{"formula": "Ni48Ta4Ge12C", "sg": "Cmmm", "case": "without spin polarization", "xc": "DFT-r2SCAN", "formation energy [eV/atom]": -0.22}
{"formula": "Pd5Sn8", "sg": "Pm-3m", "xc": "DFT-r2SCAN", "formation energy [eV/atom]": -0.29}
{"formula": "Au2Ir3Mn2", "sg": "I4/mmm", "xc": "DFT-r2SCAN", "largest atomic moment [μB]": 3.89, "magnetisation [T]": 0.00, "size of the spin polarisation at Fermi level [%]": 0.00, "lead of parallel spins over the best other order [meV per magnetic atom]": -186}
{"formula": "Ga2Co2Ta3", "sg": "I4/mmm", "case": "(001) facet", "xc": "DFT-r2SCAN", "surface energy [J/m2]": 0.88}
{"formula": "Sr8GeSi7P16", "sg": "I-4", "xc": "DFT-r2SCAN", "volume [Å³/atom]": 23.1}
{"formula": "Nd2O3 (neodymium sesquioxide)", "sg": "R-3c", "lab value": "Nd2O3 (P-3m1): band gap = 4.6 eV", "xc": "DFT-HSE06", "remark": "4f levels left out", "calculated band gap [eV]": 5.27}
{"formula": "TiPt3Ca4O12", "sg": "R-3", "xc": "DFT-HSE06", "calculated band gap [eV]": 3.25}
{"formula": "SnSO4 (tin(II) sulfate)", "sg": "Pnma", "xc": "derived from HSE06, and from the study of self-trapping (r2SCAN+rVV10, with the carrier's self-interaction removed), with any spin-orbit correction", "calculated band gap, with any spin-orbit shift, less the depth of the self-trapped hole's level [eV]": 2.97}
{"formula": "Zr6ThLa6SrN14", "sg": "R-3", "case": "(3-1-24) facet", "xc": "DFT-r2SCAN", "work function [eV]": 1.57}
{"formula": "Bi7Ge6SbO24", "sg": "R3", "xc": "derived from HSE06, and from the study of self-trapping (r2SCAN, with the carrier's self-interaction removed), with any spin-orbit correction", "calculated band gap, with any spin-orbit shift, less the depth of the self-trapped hole's level [eV]": 2.54}
{"formula": "K2Hf3Pd9As3P4", "sg": "Pm", "case": "(10-1) surface", "xc": "r2SCAN+rVV10", "surface energy [J/m2]": 0.91}
{"formula": "Rb2B3C22", "sg": "Cmmm", "xc": "DFT-r2SCAN", "shear modulus [GPa]": 61, "Young's modulus [GPa]": 149}
{"formula": "CsBa7Ir12O38", "sg": "P1", "xc": "DFT-r2SCAN", "volume [Å³/atom]": 14.7}
{"formula": "W6V3RbSi18N36", "sg": "P-6m2", "xc": "DFT-r2SCAN", "shear modulus [GPa]": 46, "Young's modulus [GPa]": 116}
{"formula": "ordered CuW0.5Mo0.5O4", "sg": "P-1", "xc": "DFT-r2SCAN", "formation energy [eV/atom]": -1.72}
{"formula": "Ga2Pt6Mg3Sb", "sg": "I4/mmm", "xc": "DFT-r2SCAN", "shear modulus [GPa]": 40, "Young's modulus [GPa]": 103}